monoclinic VHf₃N (space group C2/m) | PET-OMAD-S (machine-learned potential) | frequency of the lowest Γ-point optical mode (negative values denote imaginary frequencies) 51.56 1/cm